Computed values

At the PBE0-D3(BJ)/SMD//B3LYP-D4 with no outer waters level, the aqueous conversion of [Cd(C3H2O4)(H2O)6] (distorted capped trigonal prismatic, singlet, ligand bound by 1 carboxyl O) to [Cd(C3H2O4)(H2O)5] (octahedral, singlet, ligand bound by 1 carboxyl O) (balanced by liquid water; ligand, in any protonation state: malonate) (remark: not checked against measurements) shows a standard Gibbs energy change (ΔG°, 25 °C) of -13.0 kJ mol⁻¹.
According to ωB97M-V/SMD//B3LYP-D4 with 12 explicit outer waters and a learned potential's vibrations, the aqueous conversion of [CeF5(H2O)2]⁻ (pentagonal bipyramidal, singlet) to [CeF5(H2O)]⁻ (octahedral, singlet) (balanced by liquid water) (remark: not checked against measurements; unsure by about 10 kJ/mol) has a standard Gibbs energy change (ΔG°, 25 °C) of 17.0 kJ mol⁻¹.
According to LC-ωPBE-D3(BJ)/SMD//B3LYP-D4 with no outer waters, the aqueous conversion of [Cu(C4H4O5)(H2O)5] (octahedral, doublet, ligand bound by 1 carboxyl O, protonated at alcohol O) to [Cu(C4H4O5)(H2O)2] (square pyramidal, doublet, ligand bound by 1 alcohol OH and 2 carboxyl O, protonated at coordinated alcohol O) (balanced by liquid water; ligand, in any protonation state: L-malate) (remark: not checked against measurements) has a standard Gibbs energy change (ΔG°, 25 °C) of -29.3 kJ mol⁻¹.
According to r2SCAN-D4/SMD//B3LYP-D4 with no outer waters, the aqueous conversion of [WO2(OH)2(H2O)2] (distorted octahedral, singlet) to [WO2(OH)2(H2O)] (trigonal bipyramidal, singlet) (balanced by liquid water) (remark: not checked against measurements) has a standard Gibbs energy change (ΔG°, 25 °C) of 3.3 kJ mol⁻¹.